* monoclinic ZrO2, complex formed by hydrogen in an interstitial position and a scandium-on-zirconium substitution, charge -1, spin 1/2, about C1 symmetry, nucleus: Zr with 7 O at 2.13 to 2.26 Å, with the most spin: HSE06 (remark: hardly checked against measurements for such a metal; this charge is never the stable one; much of the isotropic part may be the PAW potential's error; the isotropic part is numerically unsure by about 3 MHz; the orbital term is left out, and may be large; the isotropic part lacks core polarization) isotropic component of the ⁹¹Zr hyperfine tensor 73.2 MHz